| Formula | Space group | System | Functional | Result |
|---|---|---|---|---|
| ZrTiP2Cl2 | - | Bi substitutional on Ti (Bi_Ti) in a sheet, 1 in 6 | LDA | net spin magnetisation per cell 0.992 μ_B; largest atomic spin magnetic moment 0.143 μ_B |
| In4Se3S | C2/m, No. 12 | ultrathin sheet, 2 layers | r2SCAN+D3(BJ) | hole effective mass mh* harmonically averaged over directions 3.666 m0 |
| baddeleyite-type titanium(IV) oxide | P21/c, No. 14 | Hf substitutional on Ti (Hf_Ti), 1 in 8 | GGA-PBEsol | unit-cell edge length a 4.825 Å; b 4.904 Å; unit-cell parameter c 5.048 Å; average distance from the dopant site to its 7 nearest neighbors 2.090 Å; change in average atomic volume 2.562 % |
| HfZrS4 | P2/m, No. 10 | ultrathin sheet, 2 layers | optB88-vdW | EA 5.68 eV |